## antiferrodistortive STO, Os substituting for Ti, charge 0, spin 1, about C1 symmetry, nucleus: O with 1 Ti at 1.89 Å, 1 Os at 2.00 Å and 3 Sr at 2.74 to 2.80 Å, 2.0 Å from the atom with the most spin
PBEsol on HSE06 geometries results
remark: some of the distortion may be the host's own
isotropic ¹⁷O hyperfine coupling a: 0.60 MHz
axial ¹⁷O hyperfine coupling b (A∥ = a + 2b): -2.39 MHz
quadrupole coupling eQVzz/h of ¹⁷O: -3.23 MHz
net spin on the atom (in its Voronoi cell): 0.049 electrons

## cluster of 3 Sn atoms on the clean W termination of WC(0001), adsorption only, no surface reaction
PBEsol results
remark: the same calculation in r2SCAN+rVV10 missed its lab check
energy of the heaped or upright form less the flat-lying form: 2.39 eV